Simulation summary

corundum (alumina), chlorine incorporated on the oxygen sublattice complexed with fluorine incorporated on the oxygen sublattice, charge -1, spin 1/2, about C1 symmetry, nucleus: Al with 5 O at 1.83 to 2.14 Å, 2.48 Å from the atom with the most spin by r2SCAN on HSE06 geometries (remark: this charge is never the stable one; the isotropic part lacks core polarization) -> ²⁷Al isotropic hyperfine coupling constant 400 MHz, axial part b of the aluminum-27 hyperfine interaction (A∥ = A_iso + 2b) 16.9 MHz
2H-aluminum nitride, sulfur incorporated on the nitrogen sublattice complexed with titanium incorporated on the aluminum sublattice, charge 0, spin 1, about C3v symmetry, nucleus: Al with 4 N at 1.89 to 1.93 Å, 4.35 Å from the atom with the most spin by r2SCAN on HSE06 geometries (remark: the isotropic part lacks core polarization) -> ²⁷Al isotropic hyperfine coupling constant -1.65 MHz, axial part b of the aluminum-27 hyperfine interaction (A∥ = A_iso + 2b) -0.01 MHz